According to PBEsol, Cd₃MgTe₄ (Pm-3m, cubic) has a reflectivity at 589 nm of 42.58 %, an index of refraction at 589 nm of 4.611, an Im(ñ) at 589 nm of 0.798, an index of refraction at 193 nm of 1.280 and an Im(ñ) at 193 nm of 2.260.